Calculated properties

When a surface O atom (bonded to Ga, In and Zn; 2.5 Å below the adsorbate-free surface's top heavy atom) beside reacted ZnEt2 (split into C2H5Zn (on O) and C2H5 (on In)) on clean a-InGaZnO4 slab (adsorption density 0.86 nm⁻²) is calculated with r²SCAN+rVV10 (remark: one small patch, and a learned potential made the glass; other products may be lower), the bond distance R(O–Ga) is 1.89 Å, the bond distance R(O–In) is 2.04 Å and the bond distance R(O–Zn) is 2.09 Å.